Computed values

At the DFT-r2SCAN level, PtVB5P6O26 in Pnc2 shows a volume per atom of 11 Å³ per atom.